First-principles data

crystal & space group & method & remark & result \\
\hline
AgCd$_2$InS$_4$ & I$\bar{4}$2m & r2SCAN+rVV10 and r2SCAN & signs depend on the cell's orientation & piezoelectric strain coefficient d$_{14}$ -16.1 pC/N; piezoelectric strain coefficient d$_{36}$ -14.1 pC/N \\
RbMg(CO$_3$)F & P$\bar{6}$2m & r2SCAN & signs depend on the cell's orientation & piezoelectric strain coefficient d$_{11}$ 1.2 pC/N \\